DFT results

TlCu4S3 (P4/mmm), r2SCAN structure; HSE06 + Boltzmann transport with a constant mean free path (remark: the same calculation in r2SCAN missed its lab check; so anisotropic that a polycrystal's value can lie far from the mean); ordinary weak-field Hall coefficient at 295 K (negative if electron-like) (field along a): 5.54 ×10⁻¹⁰ m³/C; ordinary weak-field Hall coefficient at 295 K (negative if electron-like) (field along c): 7.79 ×10⁻¹⁰ m³/C; ordinary weak-field Hall coefficient at 295 K (negative if electron-like) (averaged over directions): 6.29 ×10⁻¹⁰ m³/C
L12 Pt₃Sc (Pm3̄m, #221), at the r2SCAN equilibrium geometry; HSE06 + Boltzmann transport with a constant mean free path (remark: the same calculation in r2SCAN missed its lab check); ordinary weak-field Hall coefficient at 295 K (negative if electron-like): 3.44 ×10⁻¹⁰ m³/C
LaRh₂Si₂ (I4/mmm, #139), at the r2SCAN equilibrium geometry; HSE06 + Boltzmann transport with a constant mean free path (remark: the same calculation in r2SCAN missed its lab check; a component's sign depends on the scattering that is assumed); ordinary weak-field Hall coefficient at 295 K (negative if electron-like) (field along a): 4.07 ×10⁻¹⁰ m³/C; ordinary weak-field Hall coefficient at 295 K (negative if electron-like) (field along c): -3.87 ×10⁻¹⁰ m³/C; ordinary weak-field Hall coefficient at 295 K (negative if electron-like) (averaged over directions): 1.43 ×10⁻¹⁰ m³/C
Ni₂Si₂Zr (I4/mmm, #139); r2SCAN + Boltzmann transport with electron-phonon scattering (remark: this method missed its lab check on Hall coefficients for a constant mean free path); ordinary weak-field Hall coefficient at 295 K (negative if electron-like) (field along a): 0.986 ×10⁻¹⁰ m³/C; ordinary weak-field Hall coefficient at 295 K (negative if electron-like) (field along c): 0.426 ×10⁻¹⁰ m³/C; ordinary weak-field Hall coefficient at 295 K (negative if electron-like) (averaged over directions): 0.800 ×10⁻¹⁰ m³/C; phonon-limited Hall mobility at 295 K (from the means over directions): 6.5 cm²/(V s)
NiAs-type rhodium monotelluride, at the r2SCAN equilibrium geometry; r2SCAN + Boltzmann transport with a constant mean free path (remark: this method missed its lab check; the mean Hall coefficient's sign depends on the scattering that is assumed); ordinary weak-field Hall coefficient at 295 K (negative if electron-like) (field along a): -0.472 ×10⁻¹⁰ m³/C; ordinary weak-field Hall coefficient at 295 K (negative if electron-like) (field along c): -0.696 ×10⁻¹⁰ m³/C; ordinary weak-field Hall coefficient at 295 K (negative if electron-like) (averaged over directions): -0.547 ×10⁻¹⁰ m³/C
B₂Rh₅Sc₃ (P4/mbm, #127), at the r2SCAN equilibrium geometry; LAK + Boltzmann transport with a constant relaxation time (remark: the same calculation in r2SCAN missed its lab check on Hall coefficients for a constant mean free path; so anisotropic that a polycrystal's value can lie far from the mean); ordinary weak-field Hall coefficient at 295 K (negative if electron-like) (field along a): 5.04 ×10⁻¹⁰ m³/C; ordinary weak-field Hall coefficient at 295 K (negative if electron-like) (field along c): 12.1 ×10⁻¹⁰ m³/C; ordinary weak-field Hall coefficient at 295 K (negative if electron-like) (averaged over directions): 7.40 ×10⁻¹⁰ m³/C
BeSiZr (P6₃/mmc, #194), at the r2SCAN equilibrium geometry; HSE06 + Boltzmann transport with a constant relaxation time (remark: the same calculation in r2SCAN missed its lab check on Hall coefficients for a constant mean free path); ordinary weak-field Hall coefficient at 295 K (negative if electron-like) (field along a): -20.1 ×10⁻¹⁰ m³/C; ordinary weak-field Hall coefficient at 295 K (negative if electron-like) (field along c): -53.6 ×10⁻¹⁰ m³/C; ordinary weak-field Hall coefficient at 295 K (negative if electron-like) (averaged over directions): -31.3 ×10⁻¹⁰ m³/C
V2AlC MAX phase (P63/mmc), r2SCAN structure; HSE06 + Boltzmann transport with a constant mean free path (remark: the same calculation in r2SCAN missed its lab check; a component's sign depends on the scattering that is assumed; so anisotropic that a polycrystal's value can lie far from the mean); ordinary weak-field Hall coefficient at 295 K (negative if electron-like) (field along a): -1.50 ×10⁻¹⁰ m³/C; ordinary weak-field Hall coefficient at 295 K (negative if electron-like) (field along c): -0.661 ×10⁻¹⁰ m³/C; ordinary weak-field Hall coefficient at 295 K (negative if electron-like) (averaged over directions): -1.22 ×10⁻¹⁰ m³/C